Calculated properties

TlAlSb2 (space group P-4m2) by PET-OMAD-S (machine-learned potential) (remark: without LO-TO splitting) -> highest phonon wavenumber at q = 0 (without LO–TO splitting) 292 1/cm
WMoO6 (space group P4mm) by PET-OMat-S (machine-learned potential) (remark: without LO-TO splitting) -> highest phonon wavenumber at q = 0 (without LO–TO splitting) 964 1/cm
Li6MgCl8 (space group Fm-3m) by PET-OMAD-S (machine-learned potential) (remark: without LO-TO splitting) -> highest phonon wavenumber at q = 0 (without LO–TO splitting) 395 1/cm
EuZn3 (space group Fm-3m) by PET-OMat-S (machine-learned potential) (remark: without LO-TO splitting) -> highest phonon wavenumber at q = 0 (without LO–TO splitting) 154 1/cm
SrInSn (space group P63/mmc) by DFT (PBEsol) (remark: without LO-TO splitting) -> highest phonon wavenumber at q = 0 (without LO–TO splitting) 164 1/cm
AuCrS2 (space group P-3m1) by MACE-MPA-0 (machine-learned potential) (remark: without LO-TO splitting) -> highest phonon wavenumber at q = 0 (without LO–TO splitting) 260 1/cm
D019 Ti3Ga (space group P63/mmc), +1.5% biaxial strain in the (0001) plane, other dimensions held by PET-OMat-S (machine-learned potential) (remark: without LO-TO splitting) -> highest phonon wavenumber at q = 0 (without LO–TO splitting) 260 1/cm
B2NP (space group R3m), -1% biaxial strain in the (0001) plane by PET-MAD-S 1.6 (machine-learned potential) (remark: without LO-TO splitting) -> highest phonon wavenumber at q = 0 (without LO–TO splitting) 1012 1/cm
ZrTi (space group Pm-3m), at 15 GPa by DFT (PBE) (remark: without LO-TO splitting) -> highest phonon wavenumber at q = 0 (without LO–TO splitting) 235 1/cm
Ba2PbSnO6 (space group P4/mmm) by MACE-MPA-0 (machine-learned potential) (remark: without LO-TO splitting) -> highest phonon wavenumber at q = 0 (without LO–TO splitting) 608 1/cm
Cs2RbBiF6 (space group Fm-3m) by DFT (PBEsol) (remark: doubtful; without LO-TO splitting) -> highest phonon wavenumber at q = 0 (without LO–TO splitting) 455 1/cm
RuCuAl2 (space group P4/mmm), -2% (100) biaxial strain by DFT (PBEsol) (remark: without LO-TO splitting) -> highest phonon wavenumber at q = 0 (without LO–TO splitting) 444 1/cm